Crystal	Space group	Functional	Remark	Energy relative to the P42/mmc structure [meV/atom]
NiFe	R$\bar{3}$m	MS-B86bl	doubtful: it includes the strain energy of another functional's geometry	87.86
PtS	P6$_3$mc	M06-SX	doubtful: it includes the strain energy of another functional's geometry	771.7
Ti2VAu	Ama2	TPSS	doubtful: it includes the strain energy of another functional's geometry	-11.57